First-principles data

Q: What does r2SCAN+U give for the (101̄) surface plane of Co(VO)₂(PO₄)₂ (P2₁/c) (top layer V, then 2 O, from the bulk band edges)?
A: The electron affinity is 4.23 eV.

Task: estimate the r2SCAN+rVV10 result for the (100) surface of C10H8ClMnN3O2 (P-1) (ending in 2 H over H, from the bulk band edges).
Answer: electron affinity 2.55 eV

Q: What does HSE06 hybrid DFT give for the (011̄5) surface plane of delafossite cuprous chromite (top layer half a plane of Cu, then CrO₂, from the bulk band edges)?
A: The electron affinity is 2.08 eV.

Task: estimate the HSE06 hybrid DFT result for the (1-11) surface of C18H20CuN4O6 (P-1) (ending in H over OH4, from the bulk band edges).
Answer: electron affinity 2.84 eV

Task: estimate the HSE06 hybrid DFT result for the (101) surface of Al2GeSe (I-42d) (ending in half a plane of Al over Se, from the bulk band edges).
Answer: electron affinity 3.44 eV

Q: What does HSE06 hybrid DFT give for the (0001) surface of Ca3(PO4)2 (R-3m) (ending in Ca over 3 O, from the bulk band edges)?
A: The electron affinity is -1.88 eV.

Task: estimate the r2SCAN meta-GGA result for the (01-12) surface of Cs2NaAl3F12 (R-3m) (ending in half a plane of F over Cs, from the bulk band edges).
Answer: electron affinity 0.57 eV

Task: estimate the r2SCAN+U result for the (100) surface plane of Sr₂CoTaO₆ (Fm3̄m) (top layer Sr₂O₂, then CoTaO₄, from the bulk band edges).
Answer: electron affinity 1.48 eV

Task: estimate the r2SCAN meta-GGA result for the (011̄2) surface plane of ZnRhF₆ (R3̄) (top layer F, then 2 F, from the bulk band edges).
Answer: electron affinity 8.01 eV

Task: estimate the r2SCAN meta-GGA result for the (11-1) surface of Ca2Fe7O11 (C2/m) (ending in CaFeO2 over O, from the bulk band edges).
Answer: electron affinity 2.85 eV

Q: What does HSE06 hybrid DFT give for the (010) surface of C14H16N2O8Zn (P-1) (ending in half a plane of H over O and CH, from the bulk band edges)?
A: The electron affinity is 4.69 eV.

Task: estimate the r2SCAN meta-GGA result for the (001) surface plane of AgPtTeO₆ (C2/c) (top layer Ag, then 3 O, from the bulk band edges).
Answer: electron affinity 4.89 eV